First-principles data

## ordered HfSe₁.₅Te₀.₅ (P3m1), arsenic substitutional on tellurium (site 1 of 2), 1/8 substitution
rVV10 results
N(E) within ~0.4 eV of EF: 0.194 states/eV per atom

## Sr₂YAg₂ (P4/mbm)
rev-vdW-DF2 results
N(E) within ~0.4 eV of EF: 0.898 states/eV per atom

## Hf₃ZrZn₂In₅ (Pm)
GGA-PBEsol results
N(E) within ~0.4 eV of EF: 0.446 states/eV per atom
Hill-averaged shear modulus GH: 59.06 GPa
Young's modulus (Voigt–Reuss–Hill average): 148.7 GPa
highest Gamma-point phonon wavenumber of the calculated cell: 213.0 1/cm
enthalpy of mixing ΔH_mix from the P2/m end members Zr₄Zn₂In₅ and Hf₄Zn₂In₅: 2.349 meV atom⁻¹
ν_VRH: 0.259

## TaWSSe3 (Cm), V substituting for Ta (next to 1 S and 5 Se), 1 in 4
rVV10 results
N(E) within ~0.4 eV of EF: 0.330 states/eV per atom
spin polarization around the Fermi energy: -3.14 %
total magnetization of the cell: 1.903 μ_B
largest single-site spin moment (m_max): 1.169 μ_B

## IrGe4 (P3121), Mo substituting for Ir, 1 in 6
HISS results
N(E) within ~0.4 eV of EF: 0.229 states/eV per atom

## NaTi₅Se₈ (C2/m)
MS0 results
N(E) within ~0.4 eV of EF: 0.607 states/eV per atom

## HfAgZn14 (Amm2), neutral Ag-on-Zn antisite (next to 12 Zn), 32-atom cell
r2SCAN+SOC results
N(E) within ~0.4 eV of EF: 0.277 states/eV per atom

## Sr₂PtAuN (P4/mmm), neutral nitrogen monovacancy, 30-atom supercell
HSE06 hybrid DFT results
N(E) within ~0.4 eV of EF: 0.335 states/eV per atom

## Pb₂CdSnTe₄ (P4mm)
vdW-DF2 results
N(E) within ~0.4 eV of EF: 0.208 states/eV per atom

## TiCuAl2 (R-3m)
HSE06 hybrid DFT results
N(E) within ~0.4 eV of EF: 0.593 states/eV per atom

## CaZnIn₂N₂ (Imma)
r2SCAN meta-GGA results
remark: doubtful
N(E) within ~0.4 eV of EF: 0.108 states/eV per atom

## In₅N₂As₃ (Cm), carbon substitutional on nitrogen, 1/6 substitution
GGA-PBEsol results
N(E) within ~0.4 eV of EF: 0.154 states/eV per atom

## Eu₅Bi₃ (P6₃/mcm), scandium substitutional on europium (8-fold site), 1/20 substitution
r2SCAN meta-GGA results
N(E) within ~0.4 eV of EF: 2.647 states/eV per atom
spin polarization around the Fermi energy: 98.80 %
total magnetization of the cell: 138 μ_B
largest single-site spin moment (m_max): 7.099 μ_B

## La₈Pt₄Pd₁₂Al₁₅Ni (I4̄m2)
r2SCAN+SOC results
N(E) within ~0.4 eV of EF: 0.676 states/eV per atom

## Ta₂NbMoSe₈ (Imm2), neutral selenium monovacancy (site 4 of 4), 24-atom supercell
rVV10 results
N(E) within ~0.4 eV of EF: 0.538 states/eV per atom

## Hf₂PbC MAX phase
r2SCAN+SOC results
N(E) within ~0.4 eV of EF: 0.362 states/eV per atom